amorphous phase of InGaZnO4 (270 K/ps quench), In atom (with a share of the trapped electrons; neighbours O at 2.11, 2.14 and 2.37 Å; nearest metal In at 3.08 Å; 1.81 Å from the defect) at an O vacancy (charge 0; the missing O was bonded to 2 In and 1 Ga; nearest metals In at 1.7 Å, In at 1.8 Å, Ga at 2.4 Å, Ga at 3.5 Å and In at 3.7 Å) by HSE06 ΔSCF on r²SCAN geometries (remark: not checked against measurements; a learned potential made the glass; includes a lasting rearrangement of the glass) → indium 3d core-level binding energy minus its mean value in the film without defects -0.14 eV